Simulation summary

P2H4Cl2 [Cm] / r2SCAN+D4 / density: 1.63 g/cc / signed distance to the hull of all other phases (positive above): 71 meV/atom